Simulation summary

formula	case	functional	remark	result
Rh₃Te₂ on top of Si(001)	-	r²SCAN with HSE06 band edges	this method failed its lab check	electron barrier 0.58 eV; hole barrier 0.54 eV
HfIr3 on ZnO(10-10)	-	r²SCAN with HSE06 band edges	this method failed its lab check	electron barrier -0.04 eV; hole barrier 2.54 eV
Ni3Sb on AlGaN2(0001)	-	r²SCAN with HSE06 band edges	this method failed its lab check	electron barrier 1.12 eV; hole barrier 3.07 eV
RuO₂ on top of Ge(001)	-	r²SCAN with HSE06 band edges	this method failed its lab check	electron barrier 0.24 eV; hole barrier 0.41 eV
ZrRuSi on top of ZnO(101̄0)	-	r²SCAN with HSE06 band edges	this method failed its lab check	electron barrier -0.37 eV; hole barrier 2.86 eV
NdSF(001) covered by V₂AlC(0001)	-	r²SCAN+rVV10 with HSE06 band edges	this method failed a lab check: a barrier's change between two metals on one substrate; 4f levels left out	electron barrier -0.25 eV; hole barrier 2.30 eV
TiSi₂ on top of Si(001), with segregated Ba	-	r²SCAN with HSE06 band edges	this method failed its lab check	electron barrier 0.31 eV; hole barrier 0.81 eV
Sn(100)–InTaO₄(010) interface	-	r²SCAN+rVV10 with HSE06 band edges	-	electron barrier 1.66 eV
ZrVSi on top of β-Ga₂O₃(100)	-	r²SCAN with HSE06 band edges	this method failed its lab check	electron barrier 0.29 eV; hole barrier 3.89 eV
interfacial In on Ge lattice sites at the Al(001)/Ge(001) contact	1.55×10¹⁴ atoms/cm²	r²SCAN	an idealized interface; this method failed its lab check	electron barrier 0.25 eV; hole barrier 0.10 eV
Mo(110)–Sr-terminated SrHfO₃(101) interface	-	r²SCAN+rVV10 with HSE06 band edges	-	electron barrier 1.85 eV
YTe on top of β-Ga₂O₃(100)	-	r²SCAN with HSE06 band edges	this method failed its lab check	electron barrier -0.01 eV; hole barrier 4.19 eV